Simulation summary

Formula	Symmetry	System	Functional	Minimum O-Si distance [Å]	Minimum O-Ta distance [Å]	Distance from O to the nearest ideal Si lattice site [Å]	Site-to-site distance d for the O jump [Å]
TaSi2 (tantalum disilicide)	P6222	oxygen hopping between interstitial positions, (001) in-plane diffusion, highest-lying saddle configuration, oxygen neighboured by 2 Si and 1 Ta	DFT (r2SCAN)	1.74	2.07	1.47	1.11